First-principles data

LaYSc2O6 (Pmn2_1, no. 31) by PBEsol => ΔE_f -3.6 eV atom⁻¹
PdAu6In2 (C2/m) by r²SCAN => ΔE_f -0.2 eV atom⁻¹
Ag3AuIn8 (Ibam, no. 72) by r2SCAN+rVV10 (remark: doubtful: it includes the strain energy of another functional's geometry) => ΔE_f -0.1 eV atom⁻¹
CaZnIn2N2 (Imma, no. 74) by r²SCAN => ΔE_f -0.1 eV atom⁻¹
La2SnI2 (P-3m1) by rVV10 => ΔE_f -1.4 eV atom⁻¹
ZnAlAsS (R3m, no. 160) by PBEsol => ΔE_f -0.6 eV atom⁻¹
InGeS3 (P-31m, no. 162), two-dimensional (2D) nanosheet, layer count 1 by MS0 (remark: doubtful: it includes the strain energy of another functional's geometry) => ΔE_f -0.5 eV atom⁻¹
Ca4Au3Bi (R-3m, no. 166) by vdW-DF-cx => ΔE_f -0.8 eV atom⁻¹
Sr5Ta4O15 (P-3m1) by SevenNet-l3i5 (machine-learned potential) => ΔE_f -3.0 eV atom⁻¹
TaWS3Te (Cm, no. 8), two-dimensional (2D) nanosheet, layer count 1 by LDA (remark: doubtful: it includes the strain energy of another functional's geometry) => ΔE_f -0.8 eV atom⁻¹
Y2Ge5 (Pmmn, no. 59) by HSE06 (remark: doubtful: it includes the strain energy of another functional's geometry) => ΔE_f -0.6 eV atom⁻¹
TaNbPd10Ag4 (Cmmm, no. 65) by HSE06 => ΔE_f -0.4 eV atom⁻¹
Hf5S7Se3 (Cm, no. 8), two-dimensional (2D) nanosheet, layer count 1 by rVV10 => ΔE_f -1.5 eV atom⁻¹
TiV3N4 (Pm-3m, no. 221) by SCAN => ΔE_f -1.4 eV atom⁻¹
Pt2TeSCl4 (P1, no. 1) by SCAN+rVV10 => ΔE_f -0.6 eV atom⁻¹
BaAu3Ge (P4/nmm, no. 129) by r2SCAN+D3(BJ) (remark: doubtful: it includes the strain energy of another functional's geometry) => ΔE_f -0.6 eV atom⁻¹
Ir3Rh3Co10 (C2, no. 5) by PET-OMat-S (machine-learned potential) => ΔE_f 0.1 eV atom⁻¹
Na4SnSe4 (P-42_1c, no. 114) by HSE06 (remark: doubtful: it includes the strain energy of another functional's geometry) => ΔE_f -1.0 eV atom⁻¹
Zn8SeTe7 (Pmm2) by LDA (remark: doubtful: it includes the strain energy of another functional's geometry) => ΔE_f -0.3 eV atom⁻¹
LaPdGe2 (Cmcm, no. 63) by HSE06 => ΔE_f -1.0 eV atom⁻¹
Co4NiAl5 (P4/mmm, no. 123) by HSE06 (remark: doubtful: it includes the strain energy of another functional's geometry) => ΔE_f -0.5 eV atom⁻¹
TlGaSe2 (I4/mcm, no. 140) by r²SCAN => ΔE_f -0.7 eV atom⁻¹
SnS (I4/m) by MS-PBEl (remark: doubtful: it includes the strain energy of another functional's geometry) => ΔE_f -0.3 eV atom⁻¹ [experiment: SnS (Pnma): formation enthalpy -100 kJ/mol (298 K)]
Sc2Se3 (P-3m1, no. 164), two-dimensional (2D) nanosheet, layer count 1 by rev-vdW-DF2 => ΔE_f -1.6 eV atom⁻¹
HfPdNi (I4mm, no. 107) by SevenNet-0 (machine-learned potential) => ΔE_f -0.6 eV atom⁻¹
ZrPd5In4 (P4/mmm) by PET-OMat-S (machine-learned potential) => ΔE_f -0.5 eV atom⁻¹
SrCaAu3Ag (C2) by PBEsol => ΔE_f -0.6 eV atom⁻¹
Ni15Sn4Sb (P4/mmm, no. 123) by LDA (remark: doubtful: it includes the strain energy of another functional's geometry) => ΔE_f -0.2 eV atom⁻¹
ZnCdHg4S2Se4 (Cm) by N12 => ΔE_f -0.3 eV atom⁻¹
CaNi4Ge6 (I-42m, no. 121) by HSE06 (remark: doubtful: it includes the strain energy of another functional's geometry) => ΔE_f -0.3 eV atom⁻¹
Cu2In2Se3S (C2, no. 5) by TM (remark: doubtful: it includes the strain energy of another functional's geometry) => ΔE_f -0.4 eV atom⁻¹
HfTa2Se6 (C2/m, no. 12), two-dimensional (2D) nanosheet, layer count 1 by rVV10 => ΔE_f -0.8 eV atom⁻¹